Crystal; Symmetry; System; Method; Remark; Result; experiment
rhombohedral Ti5C4N; R-3m; phosphorus incorporated on the nitrogen sublattice (P_N), on 1 of 4 sublattice sites; GGA-PBEsol; -; density of states within about 0.4 eV of the Fermi energy 0.226 states/eV per atom; -
tetragonal MgSc2Sn; P4/mmm; neutral vacant magnesium site (Va_Mg), periodic cell with 32 atoms; HSE06; -; density of states within about 0.4 eV of the Fermi energy 0.768 states/eV per atom; -
cubic NaBaSrO6At; F-43m; -; HSE06; doubtful: the cell and its end members may not have kept one structure; ΔH_mix relative to NaBa2O6At (Fm-3m) and NaSr2O6At (Fm-3m) 4.625 meV/atom; -
LaPtRhGe2; P4/nmm; -; GGA-PBEsol; -; volume 19 Å^3/atom; -
B-Ta2O5; -; -; DD-r2SCANH; -; "calculated widest band gap in the vicinity of the Fermi level 5.069 eV; calculated gap between the highest occupied and lowest unoccupied levels 5.069 eV"; Ta2O5 (phase not stated): band gap = 4.2 eV (300 K)
orthorhombic TaRhP; Pnma; arsenic incorporated on the phosphorus sublattice (As_P), on 1 of 8 sublattice sites; GGA-PBEsol; -; energy of substitution 1.1 eV; -
LaPdSn; Pnma; (001) surface, 4.0 Å film; GGA-PBEsol; -; surface energy σ 1.2 J/m2; -
tetragonal Ta4Rh5In; P4/mmm; -; r2SCAN+rVV10+SOC; doubtful: it includes the strain energy of another functional's geometry; E_f -0.5 eV/atom; -